Calculated properties

Formula  Space group  System  Method  Result
TiNiCu  I4mm  (110) facet, slab thickness = 6.5 Å  DFT-LDA  avg. NN distance rNN 2.428 Å; separation of the film's two opposite outermost atomic planes 4.402 Å; closest atom–atom distance 2.342 Å
Fe2AsI  P4mm  2D sheet, 4-layer  PBE+D3(BJ)  avg. NN distance rNN 2.487 Å
BiSbS3  Cm  2D sheet, 1-layer  PBE+D3(BJ)  avg. NN distance rNN 2.554 Å; geometric thickness (center to center of the outermost atoms) 6.614 Å; unit cell dimension a 3.831 Å; unit cell dimension b 14.13 Å
HfTiO4  P2/c  (001) surface, 10.1 Å film  GGA-PBEsol  avg. NN distance rNN 1.940 Å; separation of the film's two opposite outermost atomic planes 8.511 Å; closest atom–atom distance 1.887 Å